tetragonal Ca1 P2 Pd2 in I4/mmm, tetragonal / r2SCAN+rVV10 / net spin moment: 0.00 μB/atom
tetragonal Ac1 Se1 Te1 in P4/nmm, tetragonal / DFT (LDA) / net spin moment: 0.00 μB/atom
monoclinic Ag1 Br1 Sb2 Se3 in P21/m, monoclinic / DFT-r2SCAN / net spin moment: 0.00 μB/atom
cubic C1 Cd2 Th3 in P4132, cubic / DFT-r2SCAN / net spin moment: 0.00 μB/atom
orthorhombic Al1 K4 Na1 S4 in I222, orthorhombic / DFT-HSE06 / net spin moment: 0.00 μB/atom
rhombohedral I2 La1 Li3 S2 in R-3m, rhombohedral / r2SCAN+rVV10 / net spin moment: 0.00 μB/atom
HfTiO4 in C2/c / DFT-r2SCAN / net spin moment: 0.00 μB/atom
hexagonal sodium orthoniobate in P63mc, hexagonal / DFT-r2SCAN / net spin moment: 0.00 μB/atom
monoclinic lithium tetrafluoroborate in P21, monoclinic / DFT-r2SCAN / net spin moment: 0.00 μB/atom
CdIn2SnTe4 in I222 / r2SCAN+rVV10 / net spin moment: 0.00 μB/atom
rhombohedral Ge1 Li2 Mo1 O6 in R3, rhombohedral / DFT-r2SCAN / net spin moment: 0.00 μB/atom
tetragonal Ba1 Bi1 Li1 Te1 in P4/nmm, tetragonal / r2SCAN+rVV10 / net spin moment: 0.00 μB/atom